Calculated properties

HfIr₈ (I4/mmm, tetragonal)
functional: TASK
density of states within about 0.2 eV of the Fermi level: 1.054 states/eV per atom